- L10 iron platinum(110) surface in P4/mmm, 11.4 Å film: GGA-PBEsol (remark: doubtful: the k-mesh, or the interpolation on it, may be too coarse) near-Fermi-level density of states (DOS, window half-width ≈ 0.2 eV) 0.889 states/eV per atom, degree of spin polarisation around E_F -41.07 %
- tetragonal aluminium phosphate in I-4, Pb substitutional on Al, under -1% of biaxial strain in the (001) plane, 1 in 8: r2SCAN+rVV10 net spin magnetic moment per cell 1 μ_B, highest spin moment of any atom 0.217 μ_B
- Pd2Te2SeS in Pm, I substituting for Se, 1 in 4: GGA-PBE unit-cell edge length a 5.086 Å, lattice constant b 3.927 Å, c 6.793 Å, ⟨d_NN⟩ (dopant site, 3-fold coordination) 2.787 Å, change in average atomic volume 3.368 %
- Ti3CN2 in P21/m, B substituting for N (site 1 of 2), 25% B: DFT-LDA unit-cell edge length a 5.200 Å, lattice constant b 2.996 Å, c 7.372 Å, ⟨d_NN⟩ (dopant site, 6-fold coordination) 2.153 Å, change in average atomic volume 2.890 %
- trigonal Zn3Si2GeN6(10-10) surface in P31m, 14.0 Å film: PET-MAD-S 1.6+D3(BJ) (machine-learned potential) E_surf 1.54 J/m²
- ZnGa2S4, Cu substituting for Zn in a sheet, 1 in 4: PBE+D3 (remark: doubtful: it includes the strain energy of another functional's geometry) substitution energy E_sub 1.36 eV
- zinc blende ZnS(110) surface, 17.1 Å film: GGA-PBE calculated direct gap E_g,dir 2.381 eV [experimental value: bulk ZnS (zincblende, F-43m): band gap = 3.54 eV (300 K, direct)]
- BiS2 in C2/m, (001) surface, 22.0 Å film: WC (remark: doubtful: it includes the strain energy of another functional's geometry) E_surf 0.30 J/m²
- ordered ZrSTe0.5Se0.5, 2D form: GGA-PBE (remark: doubtful: it includes the strain energy of another functional's geometry) heat of formation -1.35 eV per atom
- monoclinic ordered In0.5Ga0.5S0.75Te0.25 in Cm, 2D form, 1 layer: PBE+D3(BJ) calculated direct gap E_g,dir 1.151 eV
- L12 Fe3Pt(111) surface, 8.6 Å film: SevenNet-0 (machine-learned potential) E_surf 1.43 J/m²
- Ni2SbPS6 in P31m, sheet, 1 layer: rev-vdW-DF2 heat of formation -0.24 eV per atom
- tetragonal zirconium dioxide, Nb substitutional on Zr, under -0.5% of biaxial strain in the (001) plane, 12.5% Nb: GGA-PBEsol (remark: doubtful) highest spin moment of any atom 0.709 μ_B
- tetragonal zinc fluoride, neutral vacancy on the Zn sublattice, 24-atom cell, F-rich: GGA-PBE formation enthalpy 0.79 eV
- hexagonal Ge3C in P6_3mc, neutral vacancy on the Ge sublattice (next to 3 C), 32-atom cell: GGA-PBEsol mean outward displacement of first-shell atoms from the defect site -0.004 Å, largest host-atom relaxation distance 2.010 Å
- C14 Laves phase CaLi2(10-10) surface, 10.6 Å film: r²SCAN calculated band gap 0.00 eV